First-principles data

With r²SCAN-D4//PBE0-D3(BJ), we obtain for the gas-phase reaction Mg(vinyl)2 → Mg(vinyl) + vinyl (remark: not checked against measurements) a bond dissociation enthalpy (BDE) at 298 K of 269.3 kJ/mol.

Calculations on the gas-phase reaction GeH3(vinyl) → GeH3 + vinyl with ωB97M(2)//PBE0-D3(BJ) (remark: not checked against measurements) yield a bond dissociation enthalpy (BDE) at 298 K of 363.5 kJ/mol.

Calculations on the gas-phase reaction P(NH2)3 → P(NH2)2 + NH2 with ωB97M(2)//PBE0-D3(BJ) (remark: not checked against measurements) yield a bond dissociation enthalpy (BDE) at 298 K of 352.4 kJ/mol.

Calculations on the gas-phase reaction BF3(thf) → BF3 + THF (thf: tetrahydrofuran) with ωB97M(2)//PBE0-D3(BJ) (remark: this method missed its lab check) yield a bond dissociation enthalpy (BDE) at 298 K of 70.9 kJ/mol.

Calculations on the gas-phase reaction TiFCl3 → TiFCl2 + Cl with PBE0-D3(BJ) yield a bond dissociation enthalpy (BDE) at 298 K of 373.4 kJ/mol and a ΔS of reaction at T = 298 K and p = 1 bar of 145 J/(mol K).

With ωB97M(2)//PBE0-D3(BJ), we obtain for the gas-phase reaction SnF3(OH) → SnF2(OH) + F a bond dissociation enthalpy (BDE) at 298 K of 454.7 kJ/mol.

Calculations on the gas-phase reaction Ni(CO)3(PEt3) → Ni(CO)3 + PEt3 with CCSD(T)//PBE0-D3(BJ) (remark: the program warned about an electronic state) yield a bond dissociation enthalpy (BDE) at 298 K of 163.0 kJ/mol.

With CCSD(T)//PBE0-D3(BJ), we obtain for the gas-phase reaction Zr(nPr)Cl3 → ZrCl3 + nPr (remark: not checked against measurements) a bond dissociation enthalpy (BDE) at 298 K of 281.3 kJ/mol.

With ωB97M(2)//PBE0-D3(BJ), we obtain for the gas-phase reaction SiF4(OMe2) → SiF4 + Me2O (remark: not checked against measurements; a ligand is only loosely held) a bond dissociation enthalpy (BDE) at 298 K of 19.3 kJ/mol.

Calculations on the gas-phase reaction SbPhCl2 → SbCl2 + Ph with CCSD(T)//PBE0-D3(BJ) (remark: not checked against measurements) yield a bond dissociation enthalpy (BDE) at 298 K of 288.5 kJ/mol.

Calculations on the gas-phase reaction Ga(NMe2)(OiPr)2 → Ga(OiPr)2 + NMe2 with CCSD(T)//PBE0-D3(BJ) (remark: not checked against measurements) yield a bond dissociation enthalpy (BDE) at 298 K of 320.4 kJ/mol.

Calculations on the gas-phase reaction Sn(NMe2)3 → Sn(NMe2)2 + NMe2 with r²SCAN-D4//PBE0-D3(BJ) (remark: not checked against measurements) yield a bond dissociation enthalpy (BDE) at 298 K of 87.0 kJ/mol.

With ωB97M-V//PBE0-D3(BJ), we obtain for the gas-phase reaction SiPh(NMe2)3 → Si(NMe2)3 + Ph (remark: not checked against measurements) a bond dissociation enthalpy (BDE) at 298 K of 443.7 kJ/mol, a Gibbs free energy of reaction at 298 K and 1 bar of 381 kJ/mol, a Gibbs free energy of reaction at 500 K and 1 bar of 338 kJ/mol and a Gibbs free energy of reaction at 700 K and 1 bar of 295 kJ/mol.

With ωB97M(2)//PBE0-D3(BJ), we obtain for the gas-phase reaction BiMe → Bi + Me (remark: not checked against measurements) a bond dissociation enthalpy (BDE) at 298 K of 169.8 kJ/mol.

With CCSD(T)//PBE0-D3(BJ), we obtain for the gas-phase reaction Ni(CO)3(PH3) → Ni(CO)3 + PH3 (remark: the program warned about an electronic state) a bond dissociation enthalpy (BDE) at 298 K of 105.7 kJ/mol.

With ωB97M(2)//PBE0-D3(BJ), we obtain for the gas-phase reaction Si(OMe)3(OEt) → Si(OMe)2(OEt) + OMe (remark: not checked against measurements) a bond dissociation enthalpy (BDE) at 298 K of 520.0 kJ/mol.